Simulation summary

| crystal | space group | system | method | remark | (+1/+3) charge transition level above the VBM [eV] | (+1/+3) charge transition level below the CBM [eV] | (0/+1) charge transition level above the VBM [eV] | (0/+1) charge transition level below the CBM [eV] | (-1/0) charge transition level above the VBM [eV] | (-1/0) charge transition level below the CBM [eV] |
|---|---|---|---|---|---|---|---|---|---|---|
| ZrS3 | Cmcm | P on the S site (P_S), on the 8g position, fractional coordinates 0.2, 0.91, 0.25 | DFT-HSE06 | further charges may be stable | 0.29 | 1.53 | 0.80 | 1.03 | 1.18 | 0.65 |